Computed values

Crystal	Space group	Case	Functional	Theoretical bandgap energy [eV]
Sc₂GaN₃	P3̄m1	-1% biaxial strain in the (0001) plane	PBEsol	0.72
strontium dicarbide-I	-	+0.5% biaxial strain in the (100) plane	LDA	1.29
LaCuGe₂	R3̄m	-	HSE06	0.00
AgCuIn₂Te₄	I4̄2m	+1% biaxial strain in the (001) plane	r2SCAN+D3(BJ)	0.23